Calculated properties

compound  case  functional  remark  ⁷¹Ga quadrupole coupling C_Q (eQV_zz/h) [MHz]
a-InGaO (In:Ga = 1:2)  Ga atom (bonded to 4 O; 2.91 Å from the defect) at an O vacancy (charge 0; the missing O was bonded to 2 In and 1 Ga; nearest metals Ga at 1.4 Å, In at 2.1 Å, In at 2.5 Å, Ga at 2.9 Å and Ga at 3.3 Å)  HSE06 on r2SCAN geometries  such values missed their lab check; a learned potential made the glass  -8.1